Computed values

bilayer with SnSe₂ on top of MoSi₂N₄; r2SCAN+rVV10 with HSE06 band edges (remark: this method failed a lab check: barrier for holes); hole barrier from the lower sheet into the upper 0.506 eV
bilayer with Mo₀.₇₅W₀.₂₅Se₂ on top of PtSeTe; r2SCAN+rVV10 with HSE06 band edges (remark: this method failed a lab check: barrier for holes); hole barrier from the lower sheet into the upper 0.620 eV
bilayer with WTeS on top of PdSe₂; r2SCAN+rVV10 with HSE06 band edges (remark: this method failed a lab check: barrier for holes); hole barrier from the lower sheet into the upper 0.0528 eV
bilayer with HfSeS on top of PtTeSe; r2SCAN+rVV10 with HSE06 band edges (remark: this method failed a lab check: barrier for holes); hole barrier from the lower sheet into the upper 0.472 eV
bilayer with ZnPS₃ on top of MoS₂; r2SCAN+rVV10 with HSE06 band edges (remark: this method failed a lab check: barrier for holes); hole barrier from the lower sheet into the upper 0.560 eV
bilayer with BiITe on top of antimonene; r2SCAN+rVV10 with HSE06 band edges (remark: this method failed a lab check: barrier for holes); hole barrier from the lower sheet into the upper 0.900 eV
bilayer with Mo₀.₅W₀.₅Se₂ on top of PtTe₂; r2SCAN+rVV10 with HSE06 band edges (remark: this method failed a lab check: barrier for holes); hole barrier from the lower sheet into the upper 0.890 eV
bilayer with In2Se3-oct on top of GaS; r2SCAN+rVV10 with HSE06 band edges (remark: this method failed a lab check: barrier for holes); hole barrier from the lower sheet into the upper 0.0340 eV
HfSSe on HfSeS; r2SCAN+rVV10 with HSE06 band edges (remark: this method failed a lab check: barrier for holes); hole barrier from the lower sheet into the upper 0.0633 eV
bilayer with Bi₂Te₂S on top of Sb₂Te₃; r2SCAN+rVV10 with HSE06 band edges (remark: this method failed a lab check: barrier for holes); hole barrier from the lower sheet into the upper 0.465 eV
bilayer with ZrSSe on top of Mo₀.₅W₀.₅Te₂; r2SCAN+rVV10 with HSE06 band edges (remark: unreliable, as it has next to no gap; this method failed a lab check: barrier for holes); hole barrier from the lower sheet into the upper 1.24 eV
PtTeSe on HfSe2; r2SCAN+rVV10 with HSE06 band edges (remark: this method failed a lab check: barrier for holes); hole barrier from the lower sheet into the upper -0.222 eV
bilayer with Sb₂Te₃ on top of PdSe₂; r2SCAN+rVV10 with HSE06 band edges (remark: this method failed a lab check: barrier for holes); hole barrier from the lower sheet into the upper -0.710 eV
bilayer with SnS₂ on top of arsenene; r2SCAN+rVV10 with HSE06 band edges (remark: this method failed a lab check: barrier for holes); hole barrier from the lower sheet into the upper 1.71 eV
bilayer with SnS₂ on top of WSSe; r2SCAN+rVV10 with HSE06 band edges (remark: this method failed a lab check: barrier for holes); hole barrier from the lower sheet into the upper 2.11 eV
WSe2 on HfS2; r2SCAN+rVV10 with HSE06 band edges (remark: this method failed a lab check: barrier for holes); hole barrier from the lower sheet into the upper -1.61 eV
PtSe2 on PtTe2; r2SCAN+rVV10 with HSE06 band edges (remark: this method failed a lab check: barrier for holes); hole barrier from the lower sheet into the upper 1.12 eV
bilayer with SnS on top of GaS; r2SCAN+rVV10 with HSE06 band edges (remark: this method failed a lab check: barrier for holes); hole barrier from the lower sheet into the upper -1.74 eV
bilayer with MoS₂ on top of WSeS; r2SCAN+rVV10 with HSE06 band edges (remark: this method failed a lab check: barrier for holes); hole barrier from the lower sheet into the upper 0.329 eV
MoTeS on PdSe2; r2SCAN+rVV10 with HSE06 band edges (remark: this method failed a lab check: barrier for holes); hole barrier from the lower sheet into the upper 0.200 eV
bilayer with In2Se3-oct on top of SnS₂; r2SCAN+rVV10 with HSE06 band edges (remark: this method failed a lab check: barrier for holes); hole barrier from the lower sheet into the upper -0.491 eV
GeSe on WSi2N4; r2SCAN+rVV10 with HSE06 band edges (remark: this method failed a lab check: barrier for holes); hole barrier from the lower sheet into the upper -0.760 eV
MoTeS on Mo0.5W0.5Te2; r2SCAN+rVV10 with HSE06 band edges (remark: this method failed a lab check: barrier for holes); hole barrier from the lower sheet into the upper 1.16 eV
bilayer with PtSe₂ on top of PtS₂; r2SCAN+rVV10 with HSE06 band edges (remark: this method failed a lab check: barrier for holes); hole barrier from the lower sheet into the upper -0.990 eV